a mean-field microkinetic model on r2SCAN+rVV10//rev-vdW-DF2 (worse than guessing on published processes) predicts that thermal ALD of TiSi2 on Si/Ti-terminated C54-TiSi2(131) (axes a < b < c) from Ti(CH3)2Cp2, then SiHCl3, then H2 (doses: 10 Pa for 2 s then 100 Pa for 10 s then 100 Pa for 10 s, with 5 s purges) (remark: this model missed its lab check; the model has no sink for the precursor's carbon, so any that stays limits growth; some by-products' volatility is assumed; no growth of TiSi2, with solid C favoured; that may be false, as this functional puts deposition too far uphill; not yet steady) has a net growth per cycle (GPC) of Si at 100 °C of 0.00 atoms/nm² and a net growth per cycle (GPC) of Ti at 100 °C of 0.00 atoms/nm².